Calculated properties

At the r2SCAN+D3(BJ) level, CH3SiNO [#62] shows a formation energy per atom of -0.36 eV/atom.

According to r2SCAN+rVV10, TaW5Mo [#42] (remark: doubtful: it includes the strain energy of another functional's geometry) has a formation energy per atom of -0.03 eV/atom.

According to DFT (PBEsol), InFeGaF6 [C2] has a formation energy per atom of -2.13 eV/atom.

At the SCAN level, Mg3La3Pt2Ni [#189] (remark: doubtful: it includes the strain energy of another functional's geometry) shows a formation energy per atom of -0.81 eV/atom.

At the BEEF-vdW level, LaSeH [P-6m2] shows a formation energy per atom of -1.51 eV/atom.

According to DFT (PBEsol), PbVF6 [#148] (remark: doubtful) has a formation energy per atom of -2.72 eV/atom.

According to rVV10, MnIrO4 [#12] has a formation energy per atom of -1.22 eV/atom.

At the DFT (PBEsol) level, Sr3Cd2P4 [C2/m] shows a formation energy per atom of -0.81 eV/atom.